Simulation summary

PBE predicts that MgAuP (P-62m) has a ρ of 7.878 g/cm^3, an average nearest-neighbor distance ⟨d$_{NN}$⟩ of 2.600 Å, an a-axis length of 6.863 Å, a c lattice constant of 3.910 Å and an average Au-site bond length (4 nearest neighbors) of 2.616 Å.
PBE+D3(BJ) gives CuSnO$_2$ (P4mm) a K$_0$ of 40 GPa.